DFT results

[PBEsol] rhombohedral ordered KTa0.25Nb0.75S3 (R3m) (remark: doubtful: the cell and its end members may not have kept one structure): energy relative to the composition-weighted average of KNbS3 and KTaS3 in their R3m forms = -0.216 meV per atom